Computed values

According to rev-vdW-DF2, the reaction RuF5* + Al* → RuF4* + AlF* on Ru(0001) (remark: further bonds break past the saddle) has a dTS(Ru-F), breaking bond of 2.00 Å, a fluorine-aluminum distance in the activated complex (bond being formed) of 3.26 Å, a ν_imag of the transition state (magnitude, slab frozen) of 47 cm⁻¹, a net Bader charge on the adsorbate in the activated complex of -0.50 e and an E_ZPE(TS) − E_ZPE(IS) of -0.01 eV.